First-principles data

LAK ΔSCF on r²SCAN geometries predicts that a Zn atom (with a share of the trapped electrons; neighbours O at 1.94, 1.99 and 1.99 Å; nearest metal Ga at 2.55 Å; 1.75 Å from the defect) at an O vacancy (charge 0; the missing O was bonded to 1 In, 1 Ga and 2 Zn; nearest metals Ga at 1.6 Å, Zn at 1.8 Å, In at 2.2 Å, Zn at 2.6 Å and Ga at 3.5 Å) in amorphous InGaZnO4 of low density (5.53 g/cm³) (remark: not checked against measurements; a learned potential made the glass) has a Zn 2p BE shift vs. mean Zn BE of the defect-free film of -0.18 eV.